Simulation summary

a free-standing (101) film of 8 cation layers cut from non-polar orthorhombic (Pbcn) HfO2, indexed on a 4.9 × 5.7 × 5.2 Å cell, bare; r2SCAN+rVV10 (remark: not checked against measurements; the k-mesh can miss a band edge); ionisation energy (mean of both faces): 6.82 eV; electron affinity (mean of both faces): 2.36 eV; calculated band gap (counting any surface states): 4.5 eV
substrate-free ZrO2 film 5 cation layers thick, cut parallel to the (-101) plane of the monoclinic P21/c crystal, before adsorption; one-shot HSE06 on r2SCAN+rVV10 orbitals and geometries (remark: not checked against measurements; the k-mesh can miss a band edge); ionisation energy (mean of both faces): 7.42 eV; electron affinity (mean of both faces): 2.00 eV; calculated band gap (counting any surface states): 5.4 eV
freestanding Hf0.5Zr0.5O2 membrane with (010) faces and 6 cation layers, derived from the polar oIII polymorph (Pca2_1), c-axis polarization, plane-by-plane Hf/Zr alternation, top and bottom each with 2 × (2 F in place of one O) per 27 Å² cell; r2SCAN+rVV10 (remark: the same calculation in HSE06 missed its lab check; it may have no barrier to the lower form; only metastable; the k-mesh can miss a band edge); ionisation energy (from the bulk band edge, mean of both faces): 7.76 eV
a free-standing (101) film of 6 cation layers cut from rutile (P42/mnm) TiO2, at +2% biaxial strain, bare; one-shot HSE06 on r2SCAN+rVV10 orbitals and geometries (remark: this method missed its lab check; the k-mesh can miss a band edge); ionisation energy (from the bulk band edge, mean of both faces): 7.46 eV
unsupported 8-cation-layer slab model of the (01-12) surface of α-Al2O3 (corundum, R-3c), 4.8 × 4.8 × 13.0 Å cell setting, surface peroxide formed by adding 1 O per face per 24 Å² cell; r2SCAN+rVV10 (remark: the same calculation in HSE06 missed its lab check; the k-mesh can miss a band edge); ionisation energy (from the bulk band edge, mean of both faces): 8.76 eV
a free-standing (0001) film of 3 cation layers cut from wurtzite (P63mc) ZnO, bare, faces named by its polarization as cut; HSE06 on r2SCAN+rVV10 geometries (remark: not checked against measurements; the film left that phase as it relaxed, and what it became depends on the search; the k-mesh can miss a band edge); ionisation energy (polarization's positive face): 6.07 eV; ionisation energy (polarization's negative face): 6.08 eV; electron affinity (polarization's positive face): 3.01 eV; electron affinity (polarization's negative face): 3.01 eV; calculated band gap (counting any surface states): 3.1 eV